Computed values

We ran r2SCAN+rVV10 on orthorhombic BaGa2Sb2 (space group Pnma) and found that its elastic stiffness C44 is 50.7 GPa, its elastic stiffness C55 is 24.9 GPa and its elastic stiffness C66 is 25.4 GPa.